Compound; Symmetry; Functional; Result
CoNb₂Ni₃; P6₃/mmc; PBEsol; "density of states within about 0.4 eV of the Fermi level 1.397 states/eV per atom; spin polarisation near the Fermi level -1.32 %; shear modulus (Hill average) 100.6 GPa; Young's modulus (Hill average) 264.0 GPa; elastic constant C11 372.4 GPa; elastic constant C12 181.3 GPa"
L12 titanium trialuminide; -; r2SCAN+SOC; density of states within about 0.4 eV of the Fermi level 0.514 states/eV per atom